DFT results

At the r²SCAN+rVV10 level, N2H4 adsorbed on bare monoclinic ZrO2(-111) (coverage 0.75 per nm², intact) shows a net charge of the adsorbed species by Bader partitioning of 0.09 e and a ΔE_vac on adsorption of -0.90 eV. According to r²SCAN+rVV10, GaEt3 adsorbed on α-cristobalite SiO2(101) with 2.4 OSiMe3 and 2.4 OH per nm² (undissociated, 0.61 molecules/nm²) (remark: distant slab atoms move, so it may depend on the cell's size; one of several forms of this termination) has a net charge of the adsorbed species by Bader partitioning of -0.01 e and a ΔE_vac on adsorption of 0.14 eV. According to rev-vdW-DF2, SiHBr* on Mo(321) (remark: some starts fell apart, so it may be short-lived) has a net charge of the adsorbed species by Bader analysis of -0.66 e, a ΔΦ (after minus before adsorption) at one adsorbate per 1.11 nm² of -0.01 eV and an ω_max of the adsorbate (harmonic) of 1389 cm-1. At the r²SCAN+rVV10 level, Si(nPr)Cl3 adsorbed on Ru(0001), with a full layer of H in fcc hollows (coverage 0.99 per nm², intact) shows a net charge of the adsorbed species by Bader partitioning of -0.03 e and a work function change upon adsorption of 0.06 eV. According to r²SCAN+rVV10, SiMe3Cl adsorbed on fluorinated bixbyite Y2O3(111), with 3.1 bridging F per nm² (undissociated, 0.52 molecules/nm²) (remark: at best metastable, as a reacted form is lower in r2SCAN+rVV10) has a net charge of the adsorbed species by Bader partitioning of -0.01 e and a ΔE_vac on adsorption of -0.52 eV. According to rev-vdW-DF2, Co(CO)2 adsorbed on the Si-terminated CoSi2(111) surface has a net charge of the adsorbed species by Bader analysis of -0.48 e, a ΔΦ (after minus before adsorption) at one adsorbate per 1.12 nm² of 0.32 eV and an ω_max of the adsorbate (harmonic) of 2016 cm-1. According to rev-vdW-DF2, the hydrogen adatom on the (111) face of iridium with a pre-existing adlayer of 3.1 2,4-pentanedionate ligands per nm² (1.61 nm² cell, acac: acetylacetonate) (remark: the layer rearranges into a lower form than its reference; the search may have missed a lower arrangement of the layer) has a net charge of the adsorbed species by Bader analysis of -0.08 e, an adsorption-induced work function change of 0.01 eV and an ω_max of the adsorbate (harmonic) of 2144 cm-1. At the r²SCAN+rVV10 level, Ta(NtBu)(NEt2)3 adsorbed on W(110), with half a layer of O in threefold hollows (2×1) (undissociated, 0.59 molecules/nm²) shows a net charge of the adsorbed species by Bader partitioning of 0.30 e and a work function change upon adsorption of -1.44 eV. At the rev-vdW-DF2 level, Si2H6* on Si-terminated C54-TiSi2(111) precovered by Cl* at 10.3 nm⁻² (surface cell area 1.36 nm²) (remark: the surface itself rearranges; the layer rearranges into a lower form than its reference; an adsorbed state may be short-lived; it may split as it lands; the layer has a lower arrangement that the search missed; may include a further rebuilding of the surface) shows a net charge of the adsorbed species by Bader analysis of 0.01 e, an adsorption-induced work function change of 0.01 eV and an ω_max of the adsorbate (harmonic) of 2167 cm-1. According to r²SCAN+rVV10, AlEt3 adsorbed on Si(111), with one H on each top Si atom (undissociated, 0.87 molecules/nm²) has a net charge of the adsorbed species by Bader partitioning of -0.01 e and a ΔE_vac on adsorption of 0.20 eV. According to r²SCAN+rVV10, aniline adsorbed on bare Pt(111) (coverage 0.94 per nm², intact) has a net charge of the adsorbed species by Bader partitioning of 0.30 e and a work function change upon adsorption of -1.56 eV. According to rev-vdW-DF2, CHCHCCHCO* on Cu(111) has a net charge of the adsorbed species by Bader analysis of -1.18 e, a ΔΦ (after minus before adsorption) at one adsorbate per 0.9 nm² of -0.26 eV and an ω_max of the adsorbate (harmonic) of 2972 cm-1. At the r²SCAN+rVV10 level, MeOH adsorbed on bare In0.5Ga0.5As(110) (coverage 0.69 per nm², intact) (remark: the alloy is an ordered stand-in) shows a net charge of the adsorbed species by Bader partitioning of 0.00 e and a ΔE_vac on adsorption of -0.41 eV. According to rev-vdW-DF2, Co(CH3NC(CH3)NCH2)(Me-amd) adsorbed on Co(0001) (Me-amd: N,N'-dimethylacetamidinate) has a net charge of the adsorbed species by Bader analysis of -0.89 e, a ΔΦ (after minus before adsorption) at one adsorbate per 1.33 nm² of -1.49 eV and an ω_max of the adsorbate (harmonic) of 3035 cm-1. According to rev-vdW-DF2, CH3C adsorbed on the Si-terminated Mo3Si(110) surface has a net charge of the adsorbed species by Bader analysis of -1.11 e, a ΔΦ (after minus before adsorption) at one adsorbate per 1.35 nm² of -0.13 eV and an ω_max of the adsorbate (harmonic) of 2969 cm-1. According to r²SCAN+rVV10, RuCp2 adsorbed on bare β-Mo2N(001) (coverage 0.69 per nm², intact) (remark: partly dissociated, with a bond stretched by over 18%; the surface is metastable, as it has a lower form; a bond of the surface opens) has a net charge of the adsorbed species by Bader partitioning of -1.45 e and a work function change upon adsorption of -0.43 eV. According to rev-vdW-DF2, O(ads) on Rh(111) predosed with O to 5.1 atoms per nm² (surface cell area 1.57 nm²) has a net charge of the adsorbed species by Bader analysis of -0.70 e, an adsorption-induced work function change of 0.07 eV and an ω_max of the adsorbate (harmonic) of 492 cm-1. At the r²SCAN+rVV10 level, H2O adsorbed on bare WC(0001), ending in W (coverage 1.14 per nm², intact) shows a net charge of the adsorbed species by Bader partitioning of -0.01 e and a work function change upon adsorption of -0.67 eV. According to rev-vdW-DF2, Cu(CH3C(CH2)CH3) adsorbed on Al-terminated θ-CuAl2(001) has a net charge of the adsorbed species by Bader analysis of -0.57 e, a ΔΦ (after minus before adsorption) at one adsorbate per 1.46 nm² of -0.40 eV and an ω_max of the adsorbate (harmonic) of 3112 cm-1. According to r²SCAN+rVV10, F2 adsorption on Ge(100)-2×1 with a single Cl on each atom of every dimer (undissociated, 0.78 molecules/nm²) (remark: at best metastable, as a reacted form is lower in r2SCAN+rVV10) has a net charge of the adsorbed species by Bader partitioning of -0.06 e and a ΔE_vac on adsorption of 0.07 eV. According to rev-vdW-DF2, adsorbed Ti(C2H5)F3 on the Al-terminated γ-TiAl(110) surface has a net charge of the adsorbed species by Bader analysis of -1.89 e, a ΔΦ (after minus before adsorption) at one adsorbate per 1.37 nm² of -0.16 eV and an ω_max of the adsorbate (harmonic) of 3043 cm-1. At the r²SCAN+rVV10 level, HfI4 adsorbed on fluorinated monoclinic HfO2(-111), with 18.3 F per nm² (coverage 0.76 per nm², intact) (remark: the surface is metastable, as it has a lower form; at best metastable, as a reacted form is lower in r2SCAN+rVV10; a bond of the surface opens) shows a net charge of the adsorbed species by Bader partitioning of 0.26 e and a ΔE_vac on adsorption of 0.30 eV. According to r²SCAN+rVV10, W(CO)6 adsorbed on the clean Cu2O(111) surface (undissociated, 0.81 molecules/nm²) (remark: the surface is metastable, as it has a lower form; a bond of the surface opens) has a net charge of the adsorbed species by Bader partitioning of 0.04 e and a ΔE_vac on adsorption of -0.18 eV. According to rev-vdW-DF2, CH2CHC/RuSi(110) (CsCl-type, Ru/Si-terminated) has a net charge of the adsorbed species by Bader analysis of -1.06 e, a ΔΦ (after minus before adsorption) at one adsorbate per 0.97 nm² of -0.44 eV and an ω_max of the adsorbate (harmonic) of 3111 cm-1.